GGA-PBE predicts that Hg5Se2Te3 (space group C2) has a minimum distance from Hg to its nearest neighbors of 2.720 Å and a largest Hg–ligand distance in the first coordination shell of 2.887 Å.

GGA-PBEsol gives Cd7HgS8 (space group Cm) a minimum distance from Hg to its nearest neighbors of 2.546 Å and a largest Hg–ligand distance in the first coordination shell of 2.550 Å.

GGA-PBE predicts that Mg2CdHgTe4 (space group Cm) has a minimum distance from Hg to its nearest neighbors of 2.875 Å and a largest Hg–ligand distance in the first coordination shell of 2.887 Å.